Computed values

ZnFe2MnN (space group P4/mmm), neutral N vacancy, 30-atom cell / HSE03 / total spin magnetic moment of the cell: 54.17 μ_B / highest spin moment of any atom: 3.669 μ_B